Computed values

DFT (PBEsol) run on Σ9 (221)[11̄0] STGB in fcc Ag, tension normal to the boundary at 0 K, lateral lattice fixed, 80-site bicrystal, minimum width 5.8 Å, boundary spacing 14 Å, 450 eV cutoff (remark: not checked against measurements) finished: last normal stress before it first gives way = 8.7 GPa